First-principles data

- an O vacancy with added H near the interface of SiO2 on Si(001), 5.3 Å into the amorphous SiO2 from interface 1: HISS (remark: one site in one model; one charge is only metastable; the same calculation in HSE06 missed its lab check) 0/-1 trap level above the silicon valence band edge 1.72 eV